Computed values

hafnium platinum silicide (HfPt2Si2) (I4/mmm, #139), in the unit cell of HfNi2Si2 by r2SCAN (remark: without LO-TO splitting) → ω_max(Γ) 785 cm⁻¹
Ti3Mo (Immm) by HSE06 (remark: without LO-TO splitting) → ω_max(Γ) 264 cm⁻¹
MgRh5 intermetallic (P-62m, #189) by PBEsol (remark: without LO-TO splitting) → ω_max(Γ) 324 cm⁻¹
silver mercury scandium selenide (AgHg2ScSe4) (I-42m, #121) by PBEsol (remark: without LO-TO splitting) → ω_max(Γ) 263 cm⁻¹
TlInSeBr6 (I-4, #82) by PBEsol (remark: without LO-TO splitting) → ω_max(Γ) 214 cm⁻¹
francium rubidium silver arsenide (FrRb2Ag3As2) (R-3m, #166), in the unit cell of FrRb2Ag3Sb2 by PET-MAD-S 1.6 (machine-learned potential) (remark: without LO-TO splitting) → ω_max(Γ) 209 cm⁻¹
cesium lithium cadmium fluoride (CsLiCdF6) (P312, #149) by LDA (remark: without LO-TO splitting) → ω_max(Γ) 448 cm⁻¹
HfNi5 intermetallic (Cmmm, #65), +3% biaxial strain parallel to (100), zero out-of-plane strain by r2SCAN (remark: without LO-TO splitting) → ω_max(Γ) 234 cm⁻¹